Calculated properties

Formula & Symmetry & Case & Theory & Remark & Result & measured \\
\hline
cobalt aluminum silicide (Co$_4$Al$_3$Si) & R3, rhombohedral & +1.8% [1$\bar{1}$00]/[0001] shear strain & MS-B86bl & - & theoretical band gap 0.00 eV & - \\
rubidium sodium arsenide (RbNa$_5$As$_2$) & Immm, orthorhombic & under biaxial strain of +0.5% in the (010) plane & r2SCAN & - & ΔE vs. the undeformed cell 0.120 meV/atom; mean biaxial stress (tension positive) 0.184 GPa & - \\
hafnium osmium palladium phosphide (Hf$_2$OsPdP$_2$) & P$\bar{4}$m2, tetragonal & - & HSE06 & - & formation energy -0.84 eV/atom & - \\
mercury lead sulfide (HgPbS) & P3m1, trigonal & using the HgGeS cell parameters & HSE06 & - & theoretical band gap 0.16 eV & - \\
Cd1 Mo1 O6 Te1 & P$\bar{4}$2$_1$m, tetragonal & - & EV93 & - & theoretical band gap 3.25 eV & band gap = 3.59 eV (tetragonal) \\
intermetallic YRu$_4$Sn$_6$ & I$\bar{4}$2m, tetragonal & - & PBEsol & - & electronic density of states near the Fermi level (within about 0.4 eV) 0.580 states/eV per atom & - \\
hafnium molybdenum phosphide (HfMo$_6$P$_4$) & P$\bar{6}$m2, hexagonal & - & MACE-MPA-0 (machine-learned potential) & without LO-TO splitting & maximum zone-center phonon frequency (no LO-TO splitting) 342 cm⁻¹ & - \\
intermetallic Co$_2$Pt$_3$Cu$_2$ & R3m, rhombohedral & - & PBEsol & doubtful & electronic density of states near the Fermi level (within about 0.2 eV) 0.979 states/eV per atom; spin polarization near E$_F$ 0.71 %; maximum site-projected spin moment 1.924 μ_B & - \\